Simulation summary

orthorhombic InAlPAs in Pmm2, under biaxial strain of -1.5% in the (001) plane
functional: PET-OMat-S (machine-learned potential)
V/N: 24.5 Å³ per atom

Ni4GeSi3 in R3
functional: MACE-MPA-0 (machine-learned potential)
GH: 55.22 GPa
aggregate Young's modulus Y (VRH): 149.8 GPa
C11: 264.8 GPa
C12: 131.6 GPa
C13: 137.2 GPa
C33: 230.2 GPa

orthorhombic CaTiO3 in Cmcm
functional: PBEsol
theoretical Eg (direct): 2.090 eV
expt.: CaTiO3 (orthorhombic perovskite, Pnma): smallest direct gap 3.5 eV (Gamma-Gamma, approximate)

α-Li3N
functional: AM05
electron effective mass: 0.28 m_0

CdZn3S2Se2 in R3m, -1.2% biaxial strain in the (11-20) plane
functional: r2SCAN
V/N: 22.2 Å³ per atom

orthorhombic CdCO in I2_12_12_1, under biaxial strain of +3% in the (001) plane
functional: PBEsol
lattice parameter a: 3.838 Å
lattice constant c: 8.427 Å
density: 4.353 g/cc
⟨dNN⟩: 1.680 Å
minimum first-shell coordination distance d_min of C: 1.432 Å
longest C–neighbour distance in the first coordination sphere: 1.432 Å

monoclinic ZrTi2N3 in C2/m, under biaxial strain of -2.4% in the (010) plane
functional: PBEsol
DOS within ~0.4 eV of EF: 0.370 states/eV per atom
E_strain: 21.86 meV per atom
half-trace of the in-plane stress tensor (compression negative): -14.58 GPa

rhombohedral Ca6MgTl in R-3m
functional: rev-vdW-DF2
DOS within ~0.2 eV of EF: 0.793 states/eV per atom

tetragonal Fe2Co2PtNi3 in P4mm
functional: MACE-MPA-0 (machine-learned potential)
bulk elastic modulus: 196 GPa

tetragonal BaCdSb2 in I4/mmm, under biaxial strain of -4.5% in the (001) plane
functional: PBEsol
E_strain: 40.69 meV per atom
half-trace of the in-plane stress tensor (compression negative): -5.000 GPa

trigonal KRbAl2Ge2O8 in P3, under biaxial strain of +2% in the (0001) plane
functional: r2SCAN
E_strain: 3.755 meV per atom
half-trace of the in-plane stress tensor (compression negative): 2.140 GPa

cubic NaScPd6O8 in Pm-3
functional: SevenNet-l3i5 (machine-learned potential)
formation energy from the elements: -1.03 eV/atom

spinel Sn3N4 in Fd-3m, at 9 GPa
functional: HSE06@PBE
theoretical electronic band gap: 2.00 eV
expt.: Sn3N4 (γ, spinel, Fd-3m) at ambient pressure: band gap 1.55 eV

hexagonal PrMnPb2 in P-62m
functional: PBE
lattice parameter a: 12.67 Å
lattice constant c: 4.900 Å

alpha-cristobalite SiO2 in P4_12_12
functional: r2SCAN+rVV10
lowest ω_opt(Γ) (< 0 if imaginary): 65.32 1/cm

B5P3As2 in R3m
functional: PET-OMAD-S (machine-learned potential)
remark: without LO-TO splitting
maximum zone-center phonon frequency (no LO-TO splitting): 775 1/cm